Calculated properties

Within r2SCAN + spin-orbit coupling, hexagonal WH (tungsten monohydride) (P6₃/mmc) (remark: The undoped crystal's own electrons and holes change the coefficient by 10 μV/K or more up to 10²¹ per cm³ at 300 K, up to 10²¹ at 600 K and up to 10²¹ at 900 K, and the second set's often at heavier doping and lower temperature too. Those values hang on the overlap, and on giving electrons and holes the same relaxation time. r2SCAN can close a real gap) is found to have a undoped carriers of each sign (300 K) of 4.9e+21 per cm³, a undoped carriers of each sign (600 K) of 5.1e+21 per cm³ and a undoped carriers of each sign (900 K) of 5.4e+21 per cm³. orthorhombic CdHg₂S₂Se (Cmc2₁) was studied in HSE06 + spin-orbit coupling, where its undoped carriers of each sign (600 K) equals 5.9e+15 per cm³ and its undoped carriers of each sign (900 K) equals 1.6e+17 per cm³. Within HSE06 + spin-orbit coupling, orthorhombic CdSb₂Yb₂ (Cmc2₁) is found to have a undoped carriers of each sign (300 K) of 3.7e+19 per cm³, a undoped carriers of each sign (600 K) of 4.6e+19 per cm³ and a undoped carriers of each sign (900 K) of 6.4e+19 per cm³. tetragonal Cd₃Mg₂S₄Te (I4̄m2) was studied in r2SCAN + spin-orbit coupling, where its undoped carriers of each sign (900 K) equals 1.5e+16 per cm³. rhombohedral AlGeTe (R3̄m) was studied in r2SCAN + spin-orbit coupling (remark: The undoped crystal's own electrons and holes change the coefficient by 10 μV/K or more up to 10¹⁸ per cm³ at 900 K, and the second set's often at heavier doping and lower temperature too. Those values hang on the gap, and on giving electrons and holes the same relaxation time. r2SCAN usually makes a gap too narrow. HSE06 gives these bands a gap of 1.20 eV), where its undoped carriers of each sign (600 K) equals 3.2e+15 per cm³ and its undoped carriers of each sign (900 K) equals 1.3e+17 per cm³. Within HSE06 + spin-orbit coupling, orthorhombic BaGeSr (Pnma) is found to have a undoped carriers of each sign (300 K) of 5e+15 per cm³, a undoped carriers of each sign (600 K) of 5.4e+17 per cm³ and a undoped carriers of each sign (900 K) of 4.1e+18 per cm³. Within r2SCAN + spin-orbit coupling, AgGeSbO5 (C2/c) (remark: The undoped crystal's own electrons and holes change the coefficient by 10 μV/K or more up to 10¹⁸ per cm³ at 600 K and up to 10²⁰ at 900 K, and the second set's often at heavier doping and lower temperature too. Those values, of which some even have their sign reversed, hang on the gap, and on giving electrons and holes the same relaxation time. r2SCAN usually makes a gap too narrow. HSE06 gives these bands a gap of 2.05 eV; The holes are so heavy that they may hop rather than move in bands, which the calculation assumes) is found to have a undoped carriers of each sign (600 K) of 4.9e+16 per cm³ and a undoped carriers of each sign (900 K) of 1.4e+18 per cm³. orthorhombic BaP₄Te₂ (Pnma) was studied in r2SCAN + spin-orbit coupling (remark: The undoped crystal's own electrons and holes change the coefficient by 10 μV/K or more up to 10¹⁸ per cm³ at 900 K, and the second set's often at heavier doping and lower temperature too. Those values hang on the gap, and on giving electrons and holes the same relaxation time. r2SCAN usually makes a gap too narrow. HSE06 gives these bands a gap of 1.64 eV), where its undoped carriers of each sign (900 K) equals 8.3e+16 per cm³.